PBEsol on HSE06 geometries predicts that Al on Ga's site next to Mg on Ga's site in beta-Ga2O3 (space group C2/m) (charge 0, spin 1/2, on the Ga site with 6 O at a mean 2.00 Å and the Ga site with 6 O at a mean 2.00 Å, about C1 symmetry, nucleus: Al with 6 O at 1.88 to 2.00 Å, part of the defect, 2.0 Å from the atom with the most spin) (remark: the isotropic part lacks core polarization) has a ²⁷Al isotropic hyperfine coupling constant of -13.0 MHz and a ²⁷Al dipolar hyperfine coupling b (A$_∥$ = a$_{iso}$ + 2b) of 0.52 MHz. HSE06 ΔSCF on r2SCAN+rVV10 geometries gives a Si atom (bonded to H and 3 C) of intact adsorbed SiHMe3 on bare Si0.5Ge0.5(100), with buckled dimers (p(2×2)) (coverage 0.82 per nm²) (remark: not checked against measurements; one random arrangement of the alloy; less sure, as electrons probably drifted into a level that the hole pulls down) a core-level Si 2p3/2 binding-energy shift (relative to Si bonded to H and 3 C in gaseous SiHMe3) of -0.08 eV. transition-state theory on r2SCAN+rVV10 predicts that the reaction CH3* + H* → CH4(g) (recombinative desorption) at neighbouring atoms of two dimers in one row (Ge-CH3 and Ge-H) on otherwise H-passivated Ge(001)-2×1 surface (2.56 nm² supercell) (remark: this method missed its lab check on barriers) has a log10 of the rate constant in s⁻¹ at 300 °C of -8.6, a log10 of the rate constant in s⁻¹ at 400 °C of -5.3 and a log10 of the rate constant in s⁻¹ at 500 °C of -2.9. r²SCAN predicts that Fe diffusing by the vacancy mechanism in TiC (space group Fm-3m) (substitutional on the Ti site, paired with a Ti vacancy, chemical potentials limited by the elemental phases or spontaneous vacancy formation, competing compounds neglected) (remark: this method missed its lab check; an upper bound; a lower path may be missing; diffusion in real samples may be far faster) has an activation energy of diffusion with equilibrium vacancies, Ti-rich of 10.63 eV and an activation energy of diffusion with equilibrium vacancies, C-rich of 9.84 eV. B3LYP-D4/C-PCM gives the second transition state in the aqueous oxidation of the Si-B bond of SiF3-BH3⁻ (a cluster model of boron-doped silicon) by peracetic acid (3 further explicit waters, etchant at 1 mol/L, multistep oxidation; at this point: B-O forms, Si-B breaks, O-O breaks and H transfer) a silicon–boron separation along the bond to the leaving group of 2.052 angstrom and an imaginary frequency (absolute value) of 477 cm-1. r2SCAN+rVV10 gives the etch step *Ga + *NH2 + HF(g) + H2O(g) → *Ga-F + H2O(g) + NH3(g) (HF turning NH2 into NH3, with H2O as the proton's relay) on NH$_2$/NH$_3$-terminated GaN(0001) (3:1 ratio, one ligand on every top Ga) (1.05 nm² supercell) (remark: not checked against measurements; the polar slab has an unscreened field) an activation barrier from an intermediate of 1.39 eV, an E$_{TS}$ − E$_{separated}$ reactants of -0.04 eV and an energy barrier of the back reaction from an intermediate of 0.71 eV. r²SCAN gives an H atom (of a hydroxyl; nearest O at 1.016 and 1.61 Å; its O has Zn at 1.88 Å (which has 4 O), In at 2.13 Å (5 O)) at interstitial H (charge +1; as a hydroxyl; nearest metals Zn at 2.3 Å, In at 2.7 Å, Zn at 2.8 Å, In at 2.9 Å and Zn at 3.0 Å) in amorphous indium zinc oxide with an atomic In:Zn ratio of 1:2 (remark: such values missed their lab check, which had only other elements; a learned potential made the glass; includes a lasting rearrangement of the glass) a C_Q(²H) of 0.158 MHz and an EFG asymmetry parameter η of 0.08. r2SCAN molecular dynamics gives the recoil ejection of H2O from the surface of amorphous HfO2 with 6.7 OH per nm², then modified (added HF: 6.7 per nm²) (kick along the outward normal to the group H2O as a whole, which has no covalent bonds to the surface and whose H is outermost, 1.19 nm² cell at 0 K) (remark: not checked against measurements; may be off, as the trajectory didn't conserve energy well; a learned potential made the glass; the threshold for a recoil of one of its atoms alone could be quite different) a recoil ejection threshold of 0.991 eV and a ratio of the recoil energy threshold to the removal energy with atoms held fixed of 0.93. r2SCAN+rVV10 gives Ti-substituted Pca2₁ Hf$_{0.5}$Zr$_{0.5}$O$_2$, 12.5% of cation sites (biaxially strained (-2%) (111) film, one Hf$_{14}$Zr$_{14}$Ti$_4$O$_{64}$ special quasi-random supercell, monodomain state, direction 1 the long axis and direction 3 the polar axis, with P measured from fluorite) (remark: not checked against measurements) a d$_{33}$,f along the film normal of -3.41 pm/V. DD-r2SCAN + one-dimensional multiphonon theory with HSE06 coupling gives the ($\mathrm{Cr_{i}}$ + $\mathrm{Zn_{Si}}$) complex in diamond cubic Si (space group Fd-3m) (net magnetization 3 μB (q = +1), 4 μB (q = 0)) (remark: other routes probably dominate; depends on where the coupling is taken; such values missed their lab check badly, and real capture can be far faster) a hole capture cross-section σ$_p$ at 300 K via direct multiphonon emission, defect charge q = 0 before capture of 6.3e-20 cm². r²SCAN gives decohesion at a (100) layer of interstitial boron atoms in Mo (space group Im-3m) (boron sheet concentration 2.52/nm², equivalent to 1 in every 4 primitive planar cells, neutral supercell, to be split at an interlayer distance of 1.58 Å, B in the still intact crystal) (remark: r2SCAN probably overstates the clean faces' magnetism) a net Bader charge of boron of -1.06 e, a shortest boron-molybdenum distance of 1.998 angstrom and an out-of-plane expansion at the sheet of 0.26 angstrom. PBEsol gives the band of the O-H stretch of weakly hydrogen-bonded OH bonded to Si (one mode per cell) at the reacting site after the step O-SiMe3* + AlMe2(OiPr) → O-AlMe(OiPr)* + SiMe4 (earlier: SiMe3(NMe2) binds at O-H and loses NMe2 as HNMe2) on α-cristobalite SiO2(101) with 4.9 single silanols per nm² (1.6 nm² cell) (remark: not checked against measurements; the product may have lower forms) a surface-normal component of the infrared intensity per cell of 18 km/mol. LAK on r2SCAN geometries gives an O atom (bonded to 3 In; 2.75 Å from the defect) at interstitial H (charge -1; as a hydroxyl; nearest metals In at 2.5 Å, In at 2.6 Å, In at 2.8 Å, In at 2.9 Å and In at 3.0 Å) in amorphous-phase In$_2$O$_3$ (remark: such values missed their lab check; a learned potential made the glass; it may ionize in a larger cell; metals trap two of the electrons, and in HSE06 such forms are almost never as stable as charge +1; includes a lasting rearrangement of the glass) a ¹⁷O C_Q of 4.78 MHz. RPBE on rescaled r2SCAN geometries gives interstitial O ($\mathrm{O_{i}}$) diffusion in ZrB$_2$ (space group P6/mmm) (remark: not checked against measurements) a classical energy barrier to three-dimensional migration (no ZPE) of 1.12 eV and an E$_m$ for 3D diffusion (incl. r2SCAN ZPE) of 1.08 eV. r²SCAN gives Sn on C's site next to interstitial H in C (space group Fd-3m) (net spin 1 μB at charge 0 and 0 μB at charge -1) (remark: the pair isn't bound at some charges; this method missed its lab check) a (0/−) charge transition level above the VBM of 3.24 eV and a (0/−) charge transition level below the CBM of 1.12 eV. RPBE//rev-vdW-DF2 predicts that Rh(CH$_2$CHCH$_2$)(CO)$_2$/RhSi(011) (MnP-type, b < a < c setting, Si-terminated) with 7.6 I/nm² preadsorbed (supercell area of 1.58 nm²) (remark: the same calculation in rev-vdW-DF2 missed its lab check on clean surfaces; an adsorbed state may be short-lived) has an adsorption energy E$_{ads}$ (negative = bound) of 0.35 eV.